Crystal  Symmetry  Functional  Remark  Result
Ta5Al6  Cmmm, No. 65  r2SCAN  -  calculated density 9.816 g cm⁻³; mean nearest-neighbour (NN) spacing 2.649 Å; a 4.427 Å; b-axis length 28.52 Å; unit-cell parameter c 2.858 Å; mean first-shell distance at the Al site 2.586 Å
Y2CrAlO6  P4/mmm, No. 123  HSE06  not the ground state  bulk modulus K 217 GPa